[PBEsol] RuCo2 [P-3m1, trigonal], on the lattice of FeCo2: c-axis Drude plasma frequency = 7.047 eV, ρ0λ averaged over transport directions = 4.022 10⁻¹⁶ Ω m², bulk resistivity × MFP, basal plane = 3.775 10⁻¹⁶ Ω m², ρλ along the c-axis = 4.629 10⁻¹⁶ Ω m²
[PBE] TiCoAl2 [R3m] (remark: doubtful): c-axis Drude plasma frequency = 3.151 eV
[PBE] FePtNi2 [R-3m]: c-axis Drude plasma frequency = 4.853 eV, ρ0λ averaged over transport directions = 6.459 10⁻¹⁶ Ω m², bulk resistivity × MFP, basal plane = 5.438 10⁻¹⁶ Ω m², ρλ along the c-axis = 10.35 10⁻¹⁶ Ω m²
[BLYP] PdFe [P-6m2, hexagonal]: c-axis Drude plasma frequency = 5.138 eV, ρ0λ averaged over transport directions = 8.519 10⁻¹⁶ Ω m², bulk resistivity × MFP, basal plane = 7.504 10⁻¹⁶ Ω m², ρλ along the c-axis = 11.68 10⁻¹⁶ Ω m²